At the HSE06 hybrid DFT level, LiSi2P3 (Imm2) (+0.75% shear strain between [001] and [100]) shows a theoretical bandgap energy of 0.8 eV.
At the PBE0 level, PbHg<sub>3</sub>ZnTe<sub>5</sub> (R3m, No. 160) shows a theoretical bandgap energy of 1.3 eV.
According to DFT-LDA, chalcopyrite ZnSnP<sub>2</sub> (I-42d, No. 122) has a theoretical bandgap energy of 0.7 eV. Experiment gives it a band gap of 1.66 eV (298 K, direct).
At the HSE06+D3(BJ) level, As3P (P-1) shows a theoretical bandgap energy of 0.3 eV.
At the HSE06 hybrid DFT level, Cs<sub>2</sub>AuBr (R3m, No. 160) shows a theoretical bandgap energy of 3.3 eV.
At the MS0 level, InAlSb<sub>2</sub> (P-4m2, No. 115) (-0.8% biaxial strain in the (001) plane) shows a theoretical bandgap energy of 0.8 eV.
According to WC, TaN (P-62m, No. 189) (+1.6% biaxial strain in the (0001) plane) has a theoretical bandgap energy of 0.0 eV. Experiment gives unstrained TaN (ε, hexagonal, P-62m) a band gap of 0 eV (a metal, no gap).
According to HSE06 hybrid DFT, InS (Pnnm, No. 58) (+0.8% biaxial strain in the (001) plane) (remark: doubtful: the result may owe much to the strain of another method's geometry) has a theoretical bandgap energy of 2.2 eV. In experiments on unstrained InS (β, orthorhombic, Pnnm), the band gap is 2.07 eV (indirect).
At the QSGW level, Sc<sub>2</sub>AlN<sub>3</sub> (I4/mmm, No. 139) (+0.75% uniaxial strain along [001]) shows a theoretical bandgap energy of 1.8 eV.
According to HSE06 hybrid DFT, Pd<sub>2</sub>Cu (I4/mmm, No. 139) (on the lattice of Au2Cu) has a theoretical bandgap energy of 0.0 eV.
At the r2SCAN meta-GGA level, KNbF<sub>6</sub> (Fm-3m, No. 225) shows a theoretical bandgap energy of 6.2 eV.
At the r2SCAN meta-GGA level, YAgAu<sub>2</sub> (P4/mmm, No. 123) shows a theoretical bandgap energy of 0.0 eV.
At the HSE06 hybrid DFT level, Cs<sub>4</sub>SiGeS<sub>6</sub> (Cm, No. 8) (at 4 GPa) shows a theoretical bandgap energy of 3.7 eV.
According to DD-r2SCANH, Pb<sub>3</sub>S<sub>2</sub>Cl<sub>2</sub> (C2/m, No. 12) has a theoretical bandgap energy of 2.6 eV.
According to r2SCAN+SOC, Mg<sub>3</sub>TaN<sub>3</sub> (Cmcm, No. 63) (+2% biaxial strain in the (100) plane, other dimensions held) has a theoretical bandgap energy of 0.2 eV.
According to r2SCAN+D4, Zn<sub>3</sub>CdO<sub>2</sub>S<sub>2</sub> (C2, No. 5) has a theoretical bandgap energy of 1.4 eV.
According to OFR2, Ga<sub>3</sub>AlP<sub>2</sub>As<sub>2</sub> (P3m1, No. 156) has a theoretical bandgap energy of 1.2 eV.
According to HSE06 hybrid DFT, V<sub>3</sub>C<sub>2</sub> (R-3c, No. 167) has a theoretical bandgap energy of 0.0 eV.
At the HSE06 hybrid DFT level, Hf<sub>3</sub>V<sub>2</sub>CN<sub>4</sub> (P3m1, No. 156) (on the lattice of Nb3V2CN4) shows a theoretical bandgap energy of 0.0 eV.
At the LC-ωPBE level, CsRbHCl (R3m) (+1.6% biaxial strain in the (0001) plane, other dimensions held) shows a theoretical bandgap energy of 9.3 eV.
At the CAM-B3LYP level, rock-salt BaTe shows a theoretical bandgap energy of 5.1 eV.
At the rSCAN level, ZnHfN2 (I-42d) shows a theoretical bandgap energy of 2.6 eV.
According to HSE06 hybrid DFT, VAu<sub>3</sub> (P4/mmm, No. 123) (on the lattice of NbAu3) has a theoretical bandgap energy of 0.0 eV.
According to HISS, AlGeS<sub>2</sub> (R-3m, No. 166) has a theoretical bandgap energy of 0.0 eV.